Computed values

We ran HSEsol, of the electrons alone, at long wavelengths on tetragonal InNaTe4Zn2 (space group I-42m, No. 121) and found that its birefringence is 0.062 and its refractive index is 2.599. When orthorhombic Cs2O4W (space group Pnma, No. 62) is calculated with HSE06, of the electrons alone, at long wavelengths, the birefringence is 0.008 and the refractive index is 1.587. We ran r2SCANh, of the electrons alone, at long wavelengths on tetragonal CaMg3N4Si (space group I4_1/a, No. 88) and found that its birefringence is 0.062 and its refractive index is 2.101. When brownmillerite Fe2O5Sr2 (space group Ima2, No. 46) is calculated with HSE06, on the structure from r2SCAN+U, of the electrons alone, at long wavelengths, the birefringence is 0.072 and the refractive index is 2.089. When monoclinic Ca2O6SbSc (space group P2_1/c, No. 14) is calculated with r2SCAN, of the electrons alone, at long wavelengths, the birefringence is 0.013 and the refractive index is 1.972. When monoclinic Al2Mg2N4Sr (space group Cm, No. 8) is calculated with r2SCANh, of the electrons alone, at long wavelengths, the birefringence is 0.058 and the refractive index is 2.148. When rhombohedral AsBa2Cl (space group R-3m, No. 166) is calculated with HSEsol, of the electrons alone, at long wavelengths, the birefringence is 0.241 and the refractive index is 2.287. When pyrochlore Gd2O7Sn2 is calculated with HSE06, on the structure from r2SCAN, of the electrons alone, at long wavelengths, the birefringence is 0.000 and the refractive index is 1.984. We ran HSE06, on the structure from r2SCAN+U, of the electrons alone, at long wavelengths on orthorhombic Ba2CuLa4O10Pt (space group Cmmm, No. 65) and found that its birefringence is 0.057 and its refractive index is 2.156. When orthorhombic BaMg2S3 (space group Immm, No. 71) is calculated with r2SCAN, of the electrons alone, at long wavelengths, the birefringence is 0.059 and the refractive index is 2.153. When Na3Co2AlO6 (space group P-3m1) is calculated with r2SCAN+U, of the electrons alone, at long wavelengths, the birefringence is 0.437 and the refractive index is 2.039. We ran r2SCANh, of the electrons alone, at long wavelengths on monoclinic Ba2MoO6Sr (space group P2_1/c, No. 14) and found that its birefringence is 0.007 and its refractive index is 2.041. We ran r2SCAN, of the electrons alone, at long wavelengths on olivine Cd2GeO4 and found that its birefringence is 0.071 and its refractive index is 1.959. We ran r2SCAN, of the electrons alone, at long wavelengths on tetragonal ordered PtSe0.25S0.75 (space group I-42m, No. 121) and found that its birefringence is 0.811 and its refractive index is 3.641. When monoclinic AgAlSTe (space group Cc, No. 9) is calculated with r2SCANh, of the electrons alone, at long wavelengths, the birefringence is 0.095 and the refractive index is 2.478. We ran HSE06, of the electrons alone, at long wavelengths on BaAg2GeS4 (space group I-42m) and found that its birefringence is 0.182 and its refractive index is 2.350.